DFT-r2SCAN gives Pd7GaTe2 [I4/mmm] a states at Fermi level with spin-orbit coupling of 0.46 per eV per atom.

DFT-r2SCAN predicts that monoclinic CaSn3(P2O7)2 [#14] has an electrons per atom (filled shells, O 2p) of 5.0 and a band centre from the valence band top (filled shells, O 2p) of -4.27 eV.

r2SCAN+rVV10 gives orthorhombic BaAgBi3 [#31] a reflectance (450 nm) of 49 %, a reflectance (550 nm) of 52 %, a reflectance (633 nm) of 55 % and a reflectance (650 nm) of 55 %.

DFT-r2SCAN predicts that Ca2Pd2Al [C2/c] has an elastic constant (C46) of 4.2 GPa.

DFT-r2SCAN gives hexagonal Sc3RhIn3Sn2 [#189] an elastic constant (C11) of 137 GPa, an elastic constant (C12) of 60.7 GPa, an elastic constant (C13) of 52.8 GPa, an elastic constant (C33) of 131 GPa and an elastic constant (C44) of 52.9 GPa.

DFT-r2SCAN predicts that monoclinic Ba2RhSn2 [#12] has a states at the Fermi level of 0.50 per eV per atom.

DFT-r2SCAN predicts that orthorhombic TiAgAl [#74] has a field gradient Vzz (Al) of -0.35 ×10²¹ V/m², a field gradient's asymmetry (Al) of 0.23, a quadrupole coupling size (Al) of 1.25 MHz and a highest NQR line (Al) of 0.370 MHz.

DFT-r2SCAN gives BaIn3Sn2 [C2/m] (remark: metallic, and in good metals electrons carry most of the heat) a bulk over shear modulus of 2.02, a longitudinal sound speed of 3.08 km/s, a transverse sound speed of 1.68 km/s, a mean sound speed of 1.87 km/s, a Debye temperature of 177 K and a minimum lattice thermal conductivity of 0.36 W/(m K).

r2SCAN+rVV10 predicts that triclinic CuSnH2F8 [#2] has a magnetisation of 0.087 T.

r2SCAN+rVV10 gives tetragonal C12H8CdN2O4S [#113] a volume of 12.0 Å³ per atom.

DFT-HSE06 predicts that tetragonal Rb2MgH2F2 [#139] has a computed least direct gap of 4.57 eV and a computed band gap with spin-orbit coupling of 4.56 eV.

GW (G₀W₀@r2SCAN) predicts that rhombohedral Y4Ti3SnO14 [#166] has a computed least direct gap of 5.13 eV, a quasiparticle weight at valence top of 0.75, a quasiparticle weight at conduction bottom of 0.74, a computed band gap with spin-orbit coupling of 5.10 eV and a computed least direct gap with spin-orbit coupling of 5.10 eV.

r2SCAN+rVV10 shifted to the HSE06 gap predicts that orthorhombic RbFeSeS [#71] has a refractive index at 589 nm (along a) of 2.78, a refractive index at 589 nm (along b) of 2.46 and a refractive index at 589 nm (along c) of 2.46.

DFT-r2SCAN predicts that tetragonal BaRh2In2 [#139] has an interband ε2 (0.5 eV) of 58, an interband ε2 (0.75 eV) of 58, an interband ε2 (1 eV) of 47, an interband ε2 (1.25 eV) of 31, an interband ε2 (1.5 eV) of 27 and an interband ε2 (2 eV) of 13.

DFT-r2SCAN predicts that hexagonal LiTa3B8 [#191] has an interband ε2 (3 eV) of 13 and an interband ε2 (5 eV) of 7.6.

r2SCAN + spin-orbit coupling predicts that Hf2CoRh [P4/mmm] has a magnetic anisotropy constant of -0.52 MJ/m³, a magnetic anisotropy energy of -0.22 meV per magnetic atom and a spin magnetisation of 0.26 T.

DFT-r2SCAN predicts that orthorhombic ZnSnP14 [#62] has an electron density of states mass of 2.9 m_e, an effective density of conduction states at 300 K of 1.3e+20 per cm³, a distance to the next conduction band of 0.00 eV, a hole mass of 1.5 m_e, a hole density of states mass of 1.8 m_e and an effective density of valence states at 300 K of 6e+19 per cm³.

r2SCAN+U predicts that triclinic La4CoMn3O12 [#2] has a computed band gap of 0.00 eV.

DFT-r2SCAN gives tetragonal Sr2Au3Ga4Si [#115] an electrons per atom (filled shells, Au 5d) of 9.6, a band centre from the Fermi level (filled shells, Au 5d) of -5.18 eV, an electrons per atom (filled shells, Ga 4s) of 1.4, a band centre from the Fermi level (filled shells, Ga 4s) of -6.40 eV, an electrons per atom (filled shells, Ga 4p) of 2.5 and a band centre from the Fermi level (filled shells, Ga 4p) of -3.18 eV.

r2SCAN+rVV10 predicts that rhombohedral RbK2AcI6 [#146] has a nearest neighbours (Ac–I) of 3.27 Å, a nearest neighbours (K–I) of 3.43 Å and a nearest neighbours (Rb–I) of 3.55 Å.

DFT-r2SCAN predicts that monoclinic Cu2Ge(PO4)2(OH)2·4H2O [#14] has an electron mass (at 10° from the normal to the bc plane) of 10 m_e and an electron mass (at 10° from c) of 35 m_e.

DFT-r2SCAN gives rhombohedral CaPdPt2 [#166] an interband ε2 (0.5 eV) of 72, an interband ε2 (0.75 eV) of 54, an interband ε2 (1 eV) of 44, an interband ε2 (1.25 eV) of 29, an interband ε2 (1.5 eV) of 36 and an interband ε2 (2 eV) of 22.

DFT-r2SCAN predicts that tetragonal La2Pd4Si3P [#99] has an interband ε2 (3 eV) of 8.6 and an interband ε2 (5 eV) of 8.4.

DFT-r2SCAN gives inverse Heusler Fe2CoGa an electrons per atom (filled shells, Fe 3d) of 6.8, a band centre from the Fermi level (filled shells, Fe 3d) of -2.62 eV, an electrons per atom (filled shells, Co 3d) of 7.9, a band centre from the Fermi level (filled shells, Co 3d) of -2.30 eV, an electrons per atom (filled shells, Ga 4s) of 1.3 and a band centre from the Fermi level (filled shells, Ga 4s) of -7.78 eV.